rock-salt TaC (space group Fm-3m) | PBE | electronic DOS g(E_F) 0.317 states/eV per atom | avg. Fermi velocity v_F 9.914 10⁵ m/s
trigonal YHfZr3AlN2 (space group P3m1, trigonal), at 15 GPa | PBEsol | electronic DOS g(E_F) 0.523 states/eV per atom
orthorhombic ZrCr2N3 (space group Immm, orthorhombic) | PBE | electronic DOS g(E_F) 0.217 states/eV per atom | DOS spin polarization near E_F -28.42 % | max. atomic spin moment m_s 2.564 μB
SnCuO2, 2D sheet | LDA | electronic DOS g(E_F) 0.224 states/eV per atom